trigonal GeSi4C5 (P3m1), on the lattice of SnSi4C5
functional: HSE12
calculated smallest direct gap: 4.281 eV